First-principles data

Compound, Symmetry, Theory, Result
orthorhombic Pd₄Ho₃Ge₄, "Immm, No. 71", DFT-r2SCAN, "electrons per atom (filled shells, Ge 4p) 3.0; band centre from the Fermi level (filled shells, Ge 4p) -3.07 eV"
rhombohedral BiPr₃Cs₄S₈, "R-3m, No. 166", r2SCAN+rVV10, distance to the next valence band 0.22 eV
Rb3Mn2SnCl9, P-3m1, r2SCAN+U+rVV10, largest spin moment within a sphere 4.44 μB
K3ScSb2, Ibam, r2SCAN+rVV10, volume 39.2 Å³ per atom
monoclinic In₃Ru₂Ce₃, "C2/m, No. 12", DFT-r2SCAN, states at the Fermi level 0.68 per eV per atom
orthorhombic GaSc₃S₆, "Cmc2₁, No. 36", DFT-HSE06, calculated least direct gap 2.55 eV; calculated band gap with spin-orbit coupling 2.55 eV
Na3Li3CoCl8, R-3m, r2SCAN+U shifted to the HSE06 gap, refractive index at long wavelengths 1.66; electronic permittivity 2.75; refractive index at 589 nm 1.68; birefringence at long wavelengths 0.004; birefringence at 589 nm 0.004; Abbe number 48
orthorhombic MnCuNaSe₂S, "Cmcm, No. 63", DFT-r2SCAN, nearest neighbours (Cu–S) 2.26 Å; nearest neighbours (Cu–Se) 2.37 Å; nearest neighbours (Mn–Se) 2.55 Å; nearest neighbours (Na–S) 2.93 Å
tetragonal Ga₂Pt₉Hf, "P4/mmm, No. 123", DFT-r2SCAN, states at the Fermi level 0.58 per eV per atom
orthorhombic BaMnO₄B, "Pnma, No. 62", r2SCAN+U, electron mass (along c) 4.5 m_e; electron mass (along b) 6.3 m_e; electron mass (along a) 6.7 m_e
monoclinic Bi₂Ag₃Sr, "C2/m, No. 12", r2SCAN+rVV10, mean interband ε2 from 800 to 2500 nm 19
tetragonal ZnHf₂Sb₃, "P-4m2, No. 115", DFT-r2SCAN, quadrupole coupling size (Zn) 3.04 MHz; highest NQR line (Zn) 0.911 MHz